First-principles data

When the cyclo-C(CH2CH3)CH2CH2CH2CH2CH adsorption structure on Ru(10-11) is calculated with rev-vdW-DF2, the shortest bond from adsorbate H to surface Ru is 1.87 Å, the shortest bond from adsorbate C to surface Ru is 2.15 Å, the longest C-C bond length within the adsorbate is 1.54 Å and the longest C-H bond length within the adsorbate is 1.17 Å.